[HSE06] RhPdIn2 [P4/mmm, no. 123], initial space group P4/mmm, form 1: volume = 16.9 Å3/atom
[r2SCAN] Mn4C3O [Cmmm]: volume = 9.1 Å3/atom